DFT results

compound	space group	theory	modulus of elasticity in shear [GPa]	modulus of elasticity [GPa]	observed
Rb7Li5Cd3Mn2Fe2Se14	F222	r2SCAN+rVV10	17	42	-
TiFeBe4	P63mc	r2SCAN	149	323	-
Mg2Na12O17W3	P-1	r2SCAN+rVV10	62	149	-
MgS4Sb2	C2/m	r2SCAN+rVV10	15	37	-
dichromium nitride	Pnnm	r2SCAN	127	290	Cr2N (hexagonal, P-31m): Young's modulus 313.8 GPa
C2NTi6	P42/mnm	r2SCAN	124	309	-
Ru8Si7V	Pm-3m	r2SCAN	110	292	-
AlB2W2	Cmmm	PBEsol	145.7	371	-